| formula | space group | case | theory | remark | result |
|---|---|---|---|---|---|
| β-Si3N4 | - | S atom occupying a N lattice site, isotropic average, 1 × 10²⁰ cm⁻³ defects of charge -1 at the N(2c) site on the C3 axis, excluding scattering by free carriers | r2SCAN + T-matrix and Boltzmann transport | this method missed its lab check on dopants that give free carriers; the defect's scattering is probably a little low; this method makes the pure crystal's conductivity far too high; a defect's relative effect may be much too large | decrease in the lattice contribution to the thermal conductivity at 300 K 50 % |
| 4H-SiC | P63mc | Mo on Si's site, 4H polytype, quasi-cubic (k) Si site, charge +1, 1 unpaired electron, no free-carrier scattering, 1e20 defects/cm³, averaged over directions | HSE06 (partly with r2SCAN force constants) + T-matrix and Boltzmann transport | the same calculation in r2SCAN missed its lab check on dopants that give free carriers; the defect's scattering is probably a little low; leaves out scattering by the defect's spin or reorientation; rough, as its electronic state depends on the k-points; the force constants are rough | decrease in the lattice contribution to the thermal conductivity at 300 K 65 %; additional thermal resistivity at 300 K 4.0 m K/kW |
| α-Al2O3 | R-3c | interstitial Fe, neutral, 2 unpaired electrons, 1e20 defects/cm³, averaged over directions | PBEsol (partly with r2SCAN force constants) + T-matrix and Boltzmann transport | the same calculation in r2SCAN missed its lab check; leaves out scattering by the defect's spin or reorientation; may not be converged in the phonon mesh | decrease in the lattice contribution to the thermal conductivity at 300 K 33 %; additional thermal resistivity at 300 K 14 m K/kW |
| c-BN | - | La atom occupying a B lattice site, +2 charge state, 1 × 10²⁰ defects per cm³, excluding phonon scattering by free carriers | r2SCAN + T-matrix and Boltzmann transport | this method missed its lab check on dopants that give free carriers; the defect's scattering is probably a little low | decrease in the lattice contribution to the thermal conductivity at 300 K 70 %; additional thermal resistivity at 300 K 2.9 m K/kW |
| beta-Ga2O3 | C2/m | Bi on Ga's site, octahedral Ga site, neutral, 1e20 defects/cm³, averaged over directions | PBEsol (partly with r2SCAN force constants) + T-matrix and Boltzmann transport | the same calculation in r2SCAN missed its lab check; probably a little high, from the phonon mesh | decrease in the lattice contribution to the thermal conductivity at 300 K 35 %; additional thermal resistivity at 300 K 32 m K/kW |
| Si | - | substitutional K dopant, q = 0, 1 unpaired e⁻, off-site K, n_def = 1 × 10²⁰ cm⁻³ | r2SCAN + T-matrix and Boltzmann transport | this method missed its lab check; leaves out scattering by the defect's spin or reorientation; rough, as an atom is too loosely held to be harmonic | decrease in the lattice contribution to the thermal conductivity at 300 K 68 %; additional thermal resistivity at 300 K 13 m K/kW |
| monoclinic ZrO2 | P21/c | As on O's site, threefold O site, charge +5, As relaxed off the site, like an interstitial beside a vacancy, no free-carrier scattering, 1e20 defects/cm³, averaged over directions | PBEsol (partly with r2SCAN force constants) + T-matrix and Boltzmann transport | the same calculation in r2SCAN missed its lab check on dopants that give free carriers; the defect's scattering is probably a little low; the host's anharmonic force constants fit less well than usual | decrease in the lattice contribution to the thermal conductivity at 300 K 35 %; additional thermal resistivity at 300 K 51 m K/kW |
| wurtzite ZnO | P63mc | interstitial Al, charge +3, no free-carrier scattering, 1e20 defects/cm³, averaged over directions | r2SCAN + T-matrix and Boltzmann transport | this method missed its lab check on dopants that give free carriers; the defect's scattering is probably a little low; rough, as an atom is too loosely held to be harmonic; its structure depends on the supercell's size | decrease in the lattice contribution to the thermal conductivity at 300 K 59 %; additional thermal resistivity at 300 K 30 m K/kW |
| bixbyite In2O3 | #206 | Ni atom occupying an In lattice site, In site of S6 symmetry, q = -1, 2 unpaired e⁻, no free-carrier scattering, nd = 1×10²⁰ cm⁻³ | r2SCAN + T-matrix and Boltzmann transport | this method missed its lab check on dopants that give free carriers; the defect's scattering is probably a little low; leaves out scattering by the defect's spin or reorientation | decrease in the lattice contribution to the thermal conductivity at 300 K 3.9 %; additional thermal resistivity at 300 K 3.0 m K/kW |
| MgO | - | Na at an interstitial site, +1 charge state, 1 × 10²⁰ defects per cm³, excluding phonon scattering by free carriers | PBEsol (partly with r2SCAN force constants) + T-matrix and Boltzmann transport | the same calculation in r2SCAN missed its lab check on dopants that give free carriers; the defect's scattering is probably a little low; may not be converged in the phonon mesh | decrease in the lattice contribution to the thermal conductivity at 300 K 37 %; additional thermal resistivity at 300 K 11 m K/kW |
| AlN | - | Au at an interstitial site, charge state +1, free-carrier scattering neglected, defect concentration 1 × 10²⁰ cm⁻³, directionally averaged | PBEsol (partly with r2SCAN force constants) + T-matrix and Boltzmann transport | the same calculation in r2SCAN missed its lab check on dopants that give free carriers; the defect's scattering is probably a little low; rough, as an atom is too loosely held to be harmonic | decrease in the lattice contribution to the thermal conductivity at 300 K 76 %; additional thermal resistivity at 300 K 10 m K/kW |
| tetragonal GeO2 | - | H at an interstitial site, charge state +1, free-carrier scattering neglected, defect concentration 1 × 10²⁰ cm⁻³, directionally averaged | HSE06 (partly with r2SCAN force constants) + T-matrix and Boltzmann transport | the same calculation in r2SCAN missed its lab check on dopants that give free carriers; the defect's scattering is probably a little low | decrease in the lattice contribution to the thermal conductivity at 300 K 7.7 %; additional thermal resistivity at 300 K 1.6 m K/kW |